Simulation summary

Ge(111), with one H on each top Ge atom | r2SCAN ΔSCF on r2SCAN+rVV10 geometries (remark: a 3p hole stands in for the 3d one) | core-level Ge 3d5/2 binding energy (interior line, about 4 Å deep, from the vacuum level, calibrated to one measured line): 33.76 eV
O in place of N at the 180° domain wall on (21-30) in wurtzite AlN, an IDB* with a kink every 2½ cells, whose step moves those kinks, charge +1, one defect per 123 Å² of wall | r2SCAN on r2SCAN+rVV10 geometries (remark: not checked against measurements; uncorrected for its images' field, which can attract the wall) | barrier for the wall to step through the defect (easier direction): 1.125 eV | barrier for the wall to step through the defect (harder direction): 1.128 eV | highest overall climb for the wall to pass the defect (easier direction): 1.661 eV | highest overall climb for the wall to pass the defect (harder direction): 1.677 eV
Mo substituting for Ni at the Σ5 (310)[001] symmetric tilt grain boundary in CsCl-type NiAl, 1.29 solute atoms per nm² | LAK + Landauer transport (remark: the same calculation in r2SCAN missed its lab check on pure metals' clean boundaries; may not be converged) | specific resistance added to the clean boundary's: 0.297 fΩ m² | specific resistance: 0.892 fΩ m² | mean electron reflection probability: 47.1 % | Landauer conductance per area: 0.5279 ×10¹⁵ S/m²
F-terminated wurtzite ZnO(10-10) with 11.9 F/nm², reaction Zn(CF3COO)2* → Zn vacancy + Zn(CF3COO)2(g) at a top Zn atom (originally bonded to 4 F and 1 O), in-plane supercell area: 1.34 nm2 | r2SCAN+rVV10 (remark: not checked against measurements; the surface is metastable, as it has a lower form) | desorption energy of the etch product: 3.63 eV
gas-phase reaction WF3 → WF2 + F | a collision-limit estimate on ωB97M-V//PBE0-D3(BJ) (remark: not checked against measurements; spin-orbit coupling is treated only roughly; a ground state's spin is unsure) | log10 of an upper bound on the high-pressure rate constant in s⁻¹ (200 °C): -41.2 | log10 of an upper bound on the high-pressure rate constant in s⁻¹ (300 °C): -31.3 | log10 of an upper bound on the high-pressure rate constant in s⁻¹ (400 °C): -24.4
CoSi2 [#225], glide by [100] on the (001) slip plane, 1.30 Å between the planes across the cut, both in-plane directions elongated by 2% | r²SCAN (remark: not checked against measurements) | unstable stacking fault energy (also relaxed sideways): 1879 mJ/m² | fraction of the slip at the energy's maximum (also relaxed sideways): 0.25
C [#227], point defect O_i, defect charge 0, C2 point symmetry | HSE06 at r2SCAN's lattice | mean distance from O to 2 C neighbours (for the defect's O): 1.264 Å
Ta(NtBu)(NEt2)3 adsorbed on hydroxylated anatase TiO2(001), with 4.7 terminal OH per nm², coverage 0.39 per nm², intact | r2SCAN+rVV10 (remark: not checked against measurements; the real surface's reconstruction is left out; at best metastable, as a reacted form is lower in r2SCAN+rVV10) | adsorption energy (negative if bound): -1.41 eV